Computed values

[DFT-PBEsol] (101) surface of α-cristobalite SiO2 with 4.9 Q³ silanols/nm², band of the bend of OH bonded to Si (mixed with the Si-O stretch of OH bonded to Si; motion of the slab's own bonds; the higher in wavenumber of 2 such; 4 modes per cell), 1.6 nm² cell (remark: such values missed their lab check in r2SCAN+rVV10): intensity-weighted centroid of the harmonic frequencies = 993 cm-1